r2SCAN ΔSCF on r2SCAN+rVV10 geometries run on amorphous HfO2 with 6.7 F atoms/nm², surface Hf atom (bonded to 5 F and O, and to Cl of the adsorbate; 1.8 Å below the adsorbate-free surface's top heavy atom) beside intact adsorbed ZrCl4, surface concentration Γ = 0.84 nm⁻² (remark: its lab check passed, but had no case like this; one small patch, and a learned potential made the glass; the surface is metastable, as it has a lower form; its calibration, in a metal, may not carry over; a bond of the surface opens; less sure for a transition metal in a compound) finished: Hf 4f7/2 BE (vs. E_vac of the adsorbate-free surface, one-point calibration to experiment) = 23.09 eV
r2SCAN+rVV10 run on a-SiO2 surface at a coverage of 4.1 OH/nm², band of the O-H stretch of OH bonded to Hf and Si (one mode per cell) at the reacting site before the step O-H* + O-Hf(OMe)3* → (O)2Hf(OMe)2* + MeOH (earlier: Hf(OMe)4 monomer binds at O-H and loses OMe as MeOH), cell area 1.5 nm² (remark: one small patch, and a learned potential made the glass) finished: average length of the bonds undergoing the stretching vibration = 0.964 Å, Cartesian spring constant between the bonded atoms along the internuclear axis = 48.5 eV/Å²